Lu2BiSbO8 (C2); DFT (PBEsol); softest optical mode frequency at q = 0 (negative if unstable): 89.99 1/cm